Simulation summary

| formula | symmetry | case | method | result |
|---|---|---|---|---|
| Zr2V3Si4 | P21/c | (101) surface | r2SCAN | surface formation energy 2.49 J m⁻² |
| Ag3Au3In | P63/m, No. 176 | - | r2SCAN | density ρ 13.64 g cm⁻³; crystal binding energy relative to isolated atoms 3.12 eV/atom; DOS(EF) 0.25 per eV per atom |